Calculated properties

Crystal; System; Method; Remark; Result
vacancy-compensated Sb-doped Hf0.5Zr0.5O2 (monoclinic, P21/c) with 6.25% Sb on cation sites and 1.56% vacancies on O sites; stress-free, one quasi-random Hf15Zr15Sb2O63 cell; HSE06 on r²SCAN+rVV10 geometries; not checked against measurements; "highest occupied state relative to that of the ferroelectric Pca2_1 phase (anion alignment) 0.05 eV; conduction-band offset relative to the polar Pca21 phase (anion-aligned) -0.19 eV"
amorphous 5:1:6 indium-gallium-zinc oxide; "Zn atom (neighbours O at 1.95, 1.96, 1.99 and 2.00 Å; nearest metal Zn at 3.04 Å; 2.65 Å from the defect) at interstitial H (charge 0; as H on metal; nearest metals Ga at 1.8 Å, Zn at 2.6 Å, Zn at 2.7 Å, Ga at 2.7 Å and In at 3.1 Å)"; LAK on r²SCAN geometries; "a learned potential made the glass; the isotropic part lacks core polarization; this form is never the stable one in HSE06"; "⁶⁷Zn isotropic hf coupling -7.1 MHz; smallest-magnitude ⁶⁷Zn A-tensor principal component -6.8 MHz; principal ⁶⁷Zn hyperfine coupling constant of intermediate magnitude -7.2 MHz; ⁶⁷Zn hyperfine principal value (largest in magnitude) -7.5 MHz"
V_O + H near the interface of a-HfO2 on a-In2O3; 6.5 Å into the amorphous In2O3 from interface 1; TASK; "one site in one model; the glass itself may hold the carrier; the passivant doesn't stay bonded at the defect; a nearby site is lower; a lower state of another sort isn't counted; its depth differs with its charge; the same calculation in HSE06 missed its lab check"; (+3/+1) charge transition level above the a-In2O3 VBM 1.87 eV
Mo(N(CH3)2)2(NH) adsorbed on Mo/N-terminated β-Mo2N(001); -; r²SCAN+rVV10//rev-vdW-DF2; the same calculation in rev-vdW-DF2 missed its lab check; formation energy relative to Mo(s), CH4(g), NH3(g) and H2(g) 1.68 eV